crystal, space group, case, theory, mean atomic volume [Å3/atom]
Na2PtS2, Immm, +0.8% uniaxial strain along [010], HSE, 20.2
Ta7Nb, Pmmm, -, MACE-MPA-0 (machine-learned potential), 18.3